Formula	Space group	Case	Theory	Remark	Result
product complex (PC) for the ligand exchange IrCl(CO)₃(g) + AlI₃(g) → IrI(CO)₃(g) + AlClI₂(g)	-	singlet	r2SCAN-D4//ωB97X-D3(BJ)	not checked against measurements	enthalpy relative to the separated reactants at 298 K -112.6 kJ mol⁻¹
the aqueous equilibrium [Bi(C3H4N2)(H2O)7]³⁺ + C3H4N2 ⇌ [Bi(C3H4N2)2(H2O)6]³⁺ + H2O	-	ligand, in any protonation state: imidazole	PBE0-D3(BJ)/SMD//B3LYP-D4 with 12 explicit outer waters	the same calculation in ωB97M-V/SMD missed its lab check; the method's mean absolute error on like measurements is 3.3 log units	decadic logarithm of the complexation constant at 25 °C 3.1
additional C atom in a-WN	-	in one cell, at the highest saddle of the easiest endless path, with nearby atoms W 1.92, N 1.94, W 1.98, W 2.14 Å away, without zero-point energy	r²SCAN	not checked against measurements; a cell of the glass isn't fully settled; the settled glass's own saddles weren't calculated, which makes the barrier unsure; a most stable site has a host atom moved to another place, and a lower one may have been missed; for H in metallic glasses such barriers are mostly above the measured ones; a learned potential made the glass	energy barrier to diffusion E_diff 3.51 eV
Pd₂Si	No. 189	Ti_Si, the lowest of the inequivalent sites	RPBE on r2SCAN geometries	not checked against measurements	heat of solution of titanium (references: bulk Ti and bulk Si) 0.53 eV
monoclinic ZrO₂	No. 14	(N_O–Si_Zr) defect complex, charge -1, at a 4-fold site of O, C1 symmetry	HSE06 at r2SCAN's lattice	-	mean Si–O distance (defect Si to 3 O neighbours) 1.668 angstrom; length of the defect's N-Si bond 1.752 angstrom
gaseous CoCp(CO)(NMe3)	-	name: carbonyl(cyclopentadienyl)(trimethylamine)cobalt	B2GP-PLYP-D3(BJ)//ωB97X-D3(BJ)	not checked against measurements; a ground state's spin is unsure; spin-contaminated	vertical ionization energy 5.98 eV; adiabatic IP 5.30 eV; adiabatic electron affinity EA_ad (anion fragments into a weakly bound complex) 0.59 eV
gaseous RuHF	-	name: fluorohydridoruthenium	binary-encounter-Bethe (BEB) theory on G0W0 levels//ωB97X-D3(BJ)	not checked against measurements; a ground state's spin is unsure	total electron-impact ionization cross section at 10 eV 0.0197 Å²; total electron-impact ionization cross section at 12 eV 0.300 Å²; total electron-impact ionization cross section at 15 eV 1.16 Å²; total electron-impact ionization cross section at 20 eV 2.78 Å²; total electron-impact ionization cross section at 30 eV 4.88 Å²; total electron-impact ionization cross section at 50 eV 6.61 Å²
Al/Co-terminated CoAl(110) with one Al atom 4.1 Å below the surface replaced by Ir	-	-	rev-vdW-DF2	this method missed its lab check on pure metals	E_sub (Ir replacing Al, solid Ir and Al as references) 2.29 eV
amorphous indium-zinc oxide (5:1 In:Zn)	-	O atom (bonded to 2 In and 2 Zn; 3.74 Å from the defect) at interstitial H (charge -1; as a hydroxyl; nearest metals Zn at 2.5 Å, Zn at 2.6 Å, In at 2.7 Å, In at 2.7 Å and In at 2.8 Å)	r²SCAN	such values missed their lab check; a learned potential made the glass; it may ionize in a larger cell; metals trap two of the electrons, and in HSE06 such forms are almost never as stable as charge +1	¹⁷O C_Q 1.31 MHz; quadrupolar asymmetry parameter ηQ 0.36
Rh(CH₂CHCH₂)₃* → Rh(CH₂CHCH₂)₂(CH₂CHCH)* + H* on Rh(211) precovered with 11.2 H/nm²	-	1.78 nm² cell	RPBE//rev-vdW-DF2	only an estimate, as no saddle converged	transition-state energy relative to that on the clean surface, both referenced to the gas phase 1.87 eV
the reaction CCHCH2CHC* + O* → CCHCHCHC* + OH* on Pt(111)	-	-	r2SCAN+rVV10//rev-vdW-DF2	not checked against measurements	ΔE of reaction with adsorbates at infinite separation 0.36 eV
aqueous [Sb(C₂H₃O₂)₂(OH)(H₂O)] complex	-	seesaw, singlet, ligand bound by 2 carboxyl O; ligand, in any protonation state: acetate	B3LYP-D4/C-PCM with no outer waters	-	distance from the most positive H to its bonded O atom 0.971 angstrom; zero-point energy 362.6 kJ mol⁻¹; ligancy of Sb 4